Simulation summary

Q: What does PBE give for SnHfO₄ (P4̄2₁m, tetragonal)?
A: The formation energy is -2.54 eV/atom.

Task: estimate the PET-MAD-S 1.6+D3(BJ) (machine-learned potential) result for a sheet of BiSbTe3 (C2/m) (1 layer).
Answer: formation energy -0.16 eV/atom

Task: estimate the rSCAN result for Al₃Rh (Pm3̄m, cubic) (remark: doubtful: it includes the strain energy of another functional's geometry).
Answer: formation energy -0.53 eV/atom

Task: estimate the PBEsol result for Cd₅Be (R32, rhombohedral).
Answer: formation energy 0.23 eV/atom

Task: estimate the PBE result for ordered Ba₀.₅Sr₀.₅F₂ (R3̄m, rhombohedral).
Answer: formation energy -3.87 eV/atom

Q: What does PBE+D4 give for CuInF4 (C2/m) (remark: doubtful: it includes the strain energy of another functional's geometry)?
A: The formation energy is -1.92 eV/atom.

Task: estimate the PET-OMat-S (machine-learned potential) result for ordered Zr₀.₅Ti₀.₅GeSi (F222, orthorhombic).
Answer: formation energy -0.47 eV/atom

Task: estimate the PET-OMat-S (machine-learned potential) result for a freestanding sheet of SnZrSe₄ (P2/m, monoclinic) (1 layer thick) (remark: doubtful: it includes the strain energy of another functional's geometry).
Answer: formation energy -0.79 eV/atom

As measured, Ag3Sn (Pmmn) has a formation enthalpy of -16.7 kJ/mol (ε, 298 K, nominal composition Ag0.744Sn0.256, tin solution calorimetry).
Q: What does r²SCAN+rVV10 give for epsilon-Ag3Sn (Pmmn) (remark: doubtful: it includes the strain energy of another functional's geometry)?
A: The formation energy is 0.01 eV/atom.

Q: What does MACE-MPA-0 (machine-learned potential) give for Nb₂YLaO₈ (C2, monoclinic)?
A: The formation energy is -3.27 eV/atom.

Task: estimate the PET-OMat-S (machine-learned potential) result for ordered NiGe₀.₅Si₀.₅ (P2₁, monoclinic).
Answer: formation energy -0.26 eV/atom

Q: What does PET-OMat-S (machine-learned potential) give for Pt₅Ni₃GeSi₇ (Pm, monoclinic)?
A: The formation energy is -0.56 eV/atom.